DFT results

We ran r2SCAN meta-GGA on terbium tetraboride in P4/mbm, #127 and found that its absorption of a small sphere in water (400 to 700 nm) is 20 μm²/μm³ and its absorption of a small sphere in water (700 to 1350 nm) is 8.5 μm²/μm³.
When Ag2FPd in P-6m2, #187 is calculated with r2SCAN meta-GGA, the absorption of a small sphere in water (400 to 700 nm) is 27 μm²/μm³ and the absorption of a small sphere in water (700 to 1350 nm) is 8.9 μm²/μm³.